{"compound": "Sn5MgCa2", "space_group": "Pbam", "method": "DFT (r2SCAN)", "interband ε2 (0.5 eV)": 164, "interband ε2 (0.75 eV)": 94, "interband ε2 (1 eV)": 65, "interband ε2 (1.25 eV)": 47, "interband ε2 (1.5 eV)": 34, "interband ε2 (2 eV)": 17}
{"compound": "Zn2Au3Ag3", "space_group": "Cmcm", "method": "DFT (r2SCAN)", "absorption of a small sphere in water (400 to 700 nm) [μm²/μm³]": 28, "absorption of a small sphere in water (700 to 1350 nm) [μm²/μm³]": 1.6}
{"compound": "TiScP2", "space_group": "R-3m", "method": "DFT (r2SCAN)", "colour CIELAB (L*)": 71, "colour CIELAB (a*)": 2, "colour CIELAB (b*)": 0.00, "colour CIELAB (C*)": 2}
{"compound": "TiNbP3O12", "space_group": "R3c", "method": "DFT (r2SCAN)", "shear modulus [GPa]": 45.3, "Young's modulus [GPa]": 118, "Poisson ratio": 0.30, "density [g/cm³]": 2.99, "hydrostatic bulk modulus [GPa]": 74.0, "universal anisotropy index": 2.3}
{"compound": "KBaVCl6", "space_group": "P-31c", "method": "r²SCAN+U+rVV10", "mean Bader charge (K) [e]": 0.87, "mean Bader charge (Ba) [e]": 1.64, "mean Bader charge (V) [e]": 1.80, "mean Bader charge (Cl) [e]": -0.72}
{"compound": "Cs2NaIrF6", "space_group": "Fm-3m", "method": "DFT (r2SCAN)", "field gradient Vzz (Cs) [×10²¹ V/m²]": 0.00, "field gradient Vzz (Na) [×10²¹ V/m²]": 0.00, "field gradient Vzz (Ir) [×10²¹ V/m²]": 0.00, "field gradient Vzz (F) [×10²¹ V/m²]": 15.6, "field gradient's asymmetry (F)": 0.00}
{"compound": "GaMnV6", "space_group": "Amm2", "method": "DFT (r2SCAN)", "field gradient Vzz (Mn) [×10²¹ V/m²]": -2.35, "field gradient's asymmetry (Mn)": 0.41, "quadrupole coupling size (Mn) [MHz]": 18.8, "highest NQR line (Mn) [MHz]": 5.46, "field gradient Vzz (Ga) [×10²¹ V/m²]": 1.00, "field gradient's asymmetry (Ga)": 0.23}
{"compound": "La6Co2Al", "space_group": "Immm", "method": "DFT (r2SCAN)", "magnetic moment [μB per atom]": 0.00}
{"compound": "Ba2LaTi3O9", "space_group": "Cmmm", "method": "r²SCAN+U", "electrons per atom (filled shells, Ti 3d)": 2.0, "band centre from the Fermi level (filled shells, Ti 3d) [eV]": -5.44, "electrons per atom (filled shells, O 2p)": 5.0, "band centre from the Fermi level (filled shells, O 2p) [eV]": -5.12}
{"compound": "Sr2PtAmO6", "space_group": "P21/c", "method": "DFT (r2SCAN)", "electrons per atom (filled shells, Pt 5d)": 7.6, "band centre from the valence band top (filled shells, Pt 5d) [eV]": -4.04, "electrons per atom (filled shells, Am 6d)": 1.5, "band centre from the valence band top (filled shells, Am 6d) [eV]": -3.89, "electrons per atom (filled shells, Am 5f)": 5.9, "band centre from the valence band top (filled shells, Am 5f) [eV]": -1.45}
{"compound": "Ir5Ga6", "space_group": "Immm", "method": "DFT (r2SCAN)", "states at the Fermi level [per eV per atom]": 0.30}
{"compound": "Mn2Y3Ge7", "space_group": "Cmmm", "method": "DFT (r2SCAN)", "largest spin moment within a sphere [μB]": 2.51}
{"compound": "CrSi", "space_group": "P213", "method": "DFT (r2SCAN)", "bulk modulus [GPa]": 160}
{"compound": "Ga2Ag3La3", "space_group": "Cmcm", "method": "DFT (r2SCAN)", "volume [Å³ per atom]": 25.2}
{"compound": "InScZnTe3", "space_group": "Cmcm", "method": "r²SCAN+rVV10", "field gradient Vzz (Zn) [×10²¹ V/m²]": 1.53, "field gradient's asymmetry (Zn)": 0.97, "quadrupole coupling size (Zn) [MHz]": 4.50, "highest NQR line (Zn) [MHz]": 1.20, "field gradient Vzz (Sc) [×10²¹ V/m²]": 1.62, "field gradient's asymmetry (Sc)": 0.52}
{"compound": "Ti2Mn5FeB2", "space_group": "P4/mbm", "method": "DFT (r2SCAN)", "calculated band gap [eV]": 0.00}
{"compound": "La3Ge2Si2", "space_group": "C2/m", "method": "DFT (r2SCAN)", "elastic constant (C44) [GPa]": 68.3, "elastic constant (C55) [GPa]": 37.3, "elastic constant (C66) [GPa]": 33.9, "elastic constant (C15) [GPa]": 10.3, "elastic constant (C25) [GPa]": -6.3, "elastic constant (C35) [GPa]": 9.0}
{"compound": "Ba3Ag2P4", "space_group": "C2/m", "method": "r²SCAN+rVV10", "plasma frequency [eV]": 2.63, "rms Fermi velocity [×10⁵ m/s]": 4.26, "resistivity times mean free path [×10⁻¹⁶ Ω m²]": 35.1, "lowest plasma frequency [eV]": 1.29, "highest plasma frequency [eV]": 3.39, "resistivity times mean free path along best axis [×10⁻¹⁶ Ω m²]": 26.3}
{"compound": "NpK2Rb3O6", "space_group": "C2/m", "method": "DFT (r2SCAN)", "r2SCAN gap without the coupling [eV]": 1.60}
{"compound": "Hf3VFe4", "space_group": "P4/mmm", "method": "DFT (r2SCAN)", "nearest neighbours (V–Fe) [Å]": 2.59, "nearest neighbours (Hf–Fe) [Å]": 2.69}
{"compound": "NiBaF4", "space_group": "Cmc21", "expt.": "ordered moment 1.96 μB (orthorhombic, for Ni, 4.2 K)", "method": "hybrid DFT (HSE06)", "sizes of the largest moments within atomic spheres (Ni) [μB]": 1.74}
{"compound": "Ba4AuSe3", "space_group": "Pmmm", "method": "r²SCAN+rVV10", "volume [Å³ per atom]": 36.2}
{"compound": "BeLi2GeSe4", "space_group": "I-4", "method": "DFT (r2SCAN)", "electron density of states mass [m_e]": 0.77, "effective density of conduction states at 300 K [per cm³]": 1.7e+19, "distance to the next conduction band [eV]": 1.24, "hole mass [m_e]": 0.72, "hole density of states mass [m_e]": 0.69, "effective density of valence states at 300 K [per cm³]": 1.4e+19}
{"compound": "UBe2CsF8", "space_group": "R32", "method": "r²SCAN+U", "distance to the next valence band of its spin [eV]": 0.00}